First-principles data

monoclinic (P21/c) ZrO2 with Ga on 6.25% of the cation sites and compensating vacancies on 1.56% of the O sites, clamped to the polar phase's (001) plane at 0% biaxial strain, in its own lowest orientation, one quasi-random Zr30Ga2O63 cell
functional: HSE06 on r²SCAN+rVV10 geometries
remark: not checked against measurements
highest filled level relative to the polar Pca21 film's (aligned at the anions): -0.07 eV
lowest empty level relative to the polar Pca21 film's (aligned at the anions): 0.00 eV

antipolar orthorhombic (Pbca) HfO2 with Ca on 6.25% of the cation sites and compensating vacancies on 3.12% of the O sites, clamped to the polar phase's (111) plane at +2% biaxial strain, in its own lowest orientation, one quasi-random Hf30Ca2O62 cell
functional: HSE06 on r²SCAN+rVV10 geometries
remark: not checked against measurements
highest filled level relative to the polar Pca21 film's (aligned at the anions): -0.06 eV
lowest empty level relative to the polar Pca21 film's (aligned at the anions): 0.02 eV

monoclinic (P21/c) ZrO2 with Er on 6.25% of the cation sites and compensating vacancies on 1.56% of the O sites, clamped to the polar phase's (001) plane at +2% biaxial strain, in its own lowest orientation, one quasi-random Zr30Er2O63 cell
functional: HSE06 on r²SCAN+rVV10 geometries
remark: not checked against measurements; 4f levels left out
highest filled level relative to the polar Pca21 film's (aligned at the anions): 0.07 eV
lowest empty level relative to the polar Pca21 film's (aligned at the anions): 0.33 eV

antipolar orthorhombic (Pbca) ZrO2 with Ba on 6.25% of the cation sites and compensating vacancies on 3.12% of the O sites, clamped to the polar phase's (001) plane at 0% biaxial strain, in its own lowest orientation, one quasi-random Zr30Ba2O62 cell
functional: HSE06 on r²SCAN+rVV10 geometries
remark: not checked against measurements
highest filled level relative to the polar Pca21 film's (aligned at the anions): -0.12 eV
lowest empty level relative to the polar Pca21 film's (aligned at the anions): -0.01 eV

Gd-substituted Pbca HfO2 (antipolar orthorhombic), Gd/(all cations) = 6.25%, compensating O vacancy site fraction = 1.56%, Hf30Gd2O63 SQS supercell, one configuration, matched to the polar phase's (001) plane at +1% biaxial strain, own lowest-energy orientation
functional: HSE06 on r²SCAN+rVV10 geometries
remark: not checked against measurements; 4f levels left out
highest filled level relative to the polar Pca21 film's (aligned at the anions): -0.09 eV
lowest empty level relative to the polar Pca21 film's (aligned at the anions): 0.55 eV

Sr-doped monoclinic HfO2 (P21/c) with Sr on 6.25% of cation sites and charge-compensating vacancies on 3.12% of O sites, Hf30Sr2O62 SQS supercell, one configuration, matched to the polar phase's (111) plane at 0% biaxial strain, own lowest-energy orientation
functional: HSE06 on r²SCAN+rVV10 geometries
remark: not checked against measurements; the monoclinic phase is strongly distorted
highest filled level relative to the polar Pca21 film's (aligned at the anions): 0.02 eV
lowest empty level relative to the polar Pca21 film's (aligned at the anions): 0.05 eV

monoclinic (P21/c) ZrO2 with Al on 12.5% of the cation sites and compensating vacancies on 3.12% of the O sites, clamped to the polar phase's (001) plane at -2% biaxial strain, in its own lowest orientation, one quasi-random Zr28Al4O62 cell
functional: HSE06 on r²SCAN+rVV10 geometries
remark: not checked against measurements; the polar phase is strongly distorted
highest filled level relative to the polar Pca21 film's (aligned at the anions): -0.17 eV
lowest empty level relative to the polar Pca21 film's (aligned at the anions): -0.20 eV

Ca-doped monoclinic Hf0.5Zr0.5O2 (P21/c) with Ca on 6.25% of cation sites and charge-compensating vacancies on 3.12% of O sites, Hf15Zr15Ca2O62 SQS supercell, one configuration, matched to the polar phase's (001) plane at +2% biaxial strain, own lowest-energy orientation
functional: HSE06 on r²SCAN+rVV10 geometries
remark: not checked against measurements
highest filled level relative to the polar Pca21 film's (aligned at the anions): 0.05 eV
lowest empty level relative to the polar Pca21 film's (aligned at the anions): 0.33 eV